First-principles data

cubic AlSb (F4̄3m, No. 216), Al knock-on, [-1 0.15 0.55] recoil in a 144-atom cell at 0 K, 4-fold Sb coordination, launched 46° from the vector to a bonded neighbour, initial line of flight passing 1.2 Å from the Sb atom 5.0 Å ahead; r2SCAN molecular dynamics; maximum PKA displacement at a recoil energy of 6.91 eV 3.39 Å; maximum PKA displacement at a recoil energy of 8.29 eV 3.64 Å; maximum PKA displacement at a recoil energy of 9.95 eV 3.72 Å; maximum PKA displacement at a recoil energy of 11.9 eV 3.70 Å; maximum PKA displacement at a recoil energy of 14.3 eV 3.66 Å; maximum PKA displacement at a recoil energy of 17.2 eV 3.61 Å
InP (F-43m), recoiling In atom, bonded to 4 P, 144-atom cell at 0 K, kicked along [0.27 -0.77 1], 48° from pointing at a bonded neighbour, on a line that passes 1.0 Å from the In atom 4.0 Å ahead; r2SCAN molecular dynamics; maximum PKA displacement at a recoil energy of 17.2 eV 5.29 Å
InGaZnO4, recoiling O atom, layered, Ga/Zn-ordered structure, axes b < a < c, bonded to 2 Ga and 2 Zn, 182-atom cell at 0 K, kicked about 3° off [010], 33° from pointing at a bonded neighbour, on a line that passes 0.2 Å from the O atom 3.3 Å ahead; r2SCAN molecular dynamics; maximum PKA displacement at a recoil energy of 11.9 eV 2.15 Å; maximum PKA displacement at a recoil energy of 14.3 eV 2.41 Å; maximum PKA displacement at a recoil energy of 15.7 eV 2.55 Å
hexagonal AlN (P6₃mc, No. 186), Al knock-on, wurtzite, coordinated by 4 N, 192-atom supercell at 0 K, recoil direction about 3° from [0001̄] and 69° from the direction to a bonded neighbor, impact parameter 0.2 Å with the N atom 3.1 Å ahead; r2SCAN molecular dynamics; maximum PKA displacement at a recoil energy of 97.2 eV 4.43 Å; maximum PKA displacement at a recoil energy of 106 eV 5.97 Å